First-principles data

monoclinic hafnium dioxide, F(O)–H(i) center, charge +1, spin 1/2, on the O site with 3 Hf at a mean 2.08 Å, about C1 symmetry, nucleus: Hf with 7 O at 2.05 to 2.24 Å, 3.34 Å from the atom with the most spin by HSE06 (remark: hardly checked against measurements for such a metal; this charge is never the stable one; the orbital term is left out, and may be large; the isotropic part lacks core polarization) -> isotropic hyperfine coupling constant of ¹⁷⁷Hf 18.6 MHz, ¹⁷⁷Hf anisotropic hyperfine parameter b (A∥ = a + 2b) -0.85 MHz